Task: estimate the SCAN result for Pb2ZrTiO6 (space group P4mm).
Answer: atomic volume 14 A^3/atom